{"compound": "cupric oxide (CuO)", "system": "(101) thin film, approx. thickness 8 Å, Se instead of the outermost O", "method": "r²SCAN", "electronic DOS in a window of about ±0.2 eV centered on the Fermi energy [states/eV per atom]": 0.323, "spin polarization around the Fermi energy [%]": -3.24, "maximum local spin moment [μ_B]": 0.481}
{"compound": "In2Ga3P5(010) surface", "space_group": "Cm", "system": "film 4.0 angstroms in thickness", "method": "GGA-PBE", "E_vac − E_CBM [eV]": 3.6}
{"compound": "MgZn2S2Se(11-20) surface", "space_group": "P3m1", "system": "film 7.9 angstroms in thickness", "method": "GGA-PBEsol", "calculated smallest direct gap [eV]": 2.374}
{"compound": "Ge2SSe", "space_group": "Pmc2_1", "system": "2D sheet, 4-layer", "method": "LDA", "remark": "doubtful", "E_vac − E_CBM [eV]": 3.8}
{"compound": "HfZrGeSiO8", "space_group": "I-4", "system": "neutral hafnium monovacancy, vs. pure elements, 48 atoms/cell", "method": "revPBE", "remark": "doubtful: it includes the strain energy of another functional's geometry", "energy of formation [eV]": 16.7}
{"compound": "RuCoAl2(110) surface", "space_group": "P4/mmm", "system": "film 6.2 angstroms in thickness", "method": "r²SCAN", "remark": "doubtful: it includes the strain energy of another functional's geometry", "surface energy [J/m²]": 2.3}
{"compound": "TiNb3Al2C2", "space_group": "P3m1", "method": "r²SCAN", "electronic DOS in a window of about ±0.4 eV centered on the Fermi energy [states/eV per atom]": 0.340}
{"compound": "auricupride (Cu3Au)", "system": "(111) slab, film 6.4 angstroms in thickness", "method": "WC", "remark": "doubtful: the k-mesh, or the interpolation on it, may be too coarse", "workfunction [eV]": 5.2}
{"compound": "yttrium scandate (YScO3)", "space_group": "R3c", "system": "(11-20) slab, film 11.1 angstroms in thickness", "method": "GGA-PBEsol", "E_vac − E_VBM [eV]": 5.9}
{"compound": "CsK4", "space_group": "C2/m", "system": "(010) surface, 7.4 Å film", "method": "LDA", "average nearest-neighbor distance [angstrom]": 4.350, "height difference between the highest and lowest nuclei in the film [angstrom]": 5.259, "shortest interatomic contact [angstrom]": 4.251}
{"compound": "Pd2Si", "space_group": "P-62m", "system": "(10-10) surface, 5.6 Å film", "method": "GGA-PBEsol", "remark": "doubtful", "electronic DOS in a window of about ±0.2 eV centered on the Fermi energy [states/eV per atom]": 0.314}
{"compound": "chalcopyrite MgSnAs2", "space_group": "I-42d", "system": "indium-for-tin substitution, 1/8 substitution", "method": "GGA-PBE", "a [angstrom]": 6.128, "lattice constant c [angstrom]": 12.18, "mean dopant-site bond length (CN = 4) [angstrom]": 2.666, "change in average atomic volume [%]": -0.014}
{"compound": "TaSi2C2Sn", "space_group": "Imm2", "method": "GGA-PBEsol", "electronic DOS in a window of about ±0.4 eV centered on the Fermi energy [states/eV per atom]": 0.357}
{"compound": "Lu4ScGaAl2O12", "space_group": "R3", "method": "GGA-PBE", "electron effective mass [m0]": 0.45}
{"compound": "Bi2SnGeO7", "space_group": "Imma", "method": "SevenNet-l3i5+D3(BJ) (machine-learned potential)", "ΔE_f [eV atom⁻¹]": -1.6}
{"compound": "Mg3ZnO4", "space_group": "Pm", "method": "MACE-MPA-0 (machine-learned potential)", "average volume per atom [Å³ per atom]": 12}
{"compound": "sodium hexachloroniobate (NaNbCl6)", "space_group": "P2_1/c", "system": "2D sheet, 2-layer", "method": "HSE06@PBE", "calculated bandgap energy [eV]": 3.9}
{"compound": "Al2B4PN5", "space_group": "C222", "method": "r²SCAN", "hole eff. mass (directional harmonic avg.) [m0]": 0.675, "ΔH_mix relative to AlB2N3 (I-4m2) and AlB2P3 (I-4m2) [meV atom⁻¹]": 165.5}
{"compound": "rock-salt lead selenide(001) surface", "system": "film 9.3 angstroms in thickness", "measured": "PbSe (Fm-3m): electron affinity 4.2 eV", "method": "LDA", "E_vac − E_CBM [eV]": 4.0}
{"compound": "indium antimonide (InSb)", "method": "PBEsol+D3(BJ)", "calculated HOMO-LUMO energy gap ΔE_HL [eV]": 0.000}
{"compound": "dhcp aluminum(0001) surface", "system": "film 4.7 angstroms in thickness", "measured": "Al (Fm-3m): mean surface energy 1.08 J/m² (polycrystal)", "method": "GGA-PBE", "surface energy [J/m²]": 0.8}
{"compound": "HfTiSi4(001) surface", "space_group": "C2/m", "system": "film 14.5 angstroms in thickness", "method": "GGA-PBE", "electronic DOS in a window of about ±0.2 eV centered on the Fermi energy [states/eV per atom]": 0.242}
{"compound": "In2SeS", "space_group": "Cm", "method": "GLLB-SC", "calculated smallest direct gap [eV]": 2.256}
{"compound": "wurtzite ZnO", "space_group": "P63mc", "system": "neutral Zn vacancy, 36-atom cell, Zn-rich", "method": "GGA-PBE", "energy of formation [eV]": 5.2}